monoclinic HfO2 in P21/c, nearest-neighbor Ti_Hf–Mg_Hf pair, total magnetization (μB): 0 for q = 0, 1 for q = -1, metastable minimum for q = -1
functional: DD-r2SCAN
remark: one charge is never the lowest (negative U); such values missed their lab check
energy released on relaxing charge state 0 from the equilibrium geometry of charge state -1 to its own: 1.14 eV
HR factor, q = 0, starting at the q = -1 geometry: 20
1D effective phonon energy ħΩ, charge 0, 0/-1 CCD: 51 meV
energy released on relaxing charge state -1 from the equilibrium geometry of charge state 0 to its own: 1.18 eV
HR factor, q = -1, starting at the q = 0 geometry: 22
1D effective phonon energy ħΩ, charge -1, 0/-1 CCD: 50 meV

c-Si, nearest-neighbor Ni_i–As_Si pair, spin magnetic moments of 0 and 1 μB in charge states +1 and 0, respectively
functional: HSE06
remark: the pair isn't bound at some charges; depends on the cell's size; such values missed their lab check
energy released on relaxing charge state +1 from the equilibrium geometry of charge state 0 to its own: 0.01 eV
HR factor, q = +1, starting at the q = 0 geometry: 0.56
1D effective phonon energy ħΩ, charge +1, +1/0 CCD: 20 meV
energy released on relaxing charge state 0 from the equilibrium geometry of charge state +1 to its own: 0.01 eV
HR factor, q = 0, starting at the q = +1 geometry: 0.53
1D effective phonon energy ħΩ, charge 0, +1/0 CCD: 20 meV